Simulation summary

orthorhombic Co$_5$Ca$_2$B$_4$ in #69 by r2SCAN → magnetisation 0.015 T, spin polarisation at Fermi level -12 %
monoclinic ZnBa$_5$ in #12 by r2SCAN → magnetisation 0.017 T, spin polarisation at Fermi level 1 %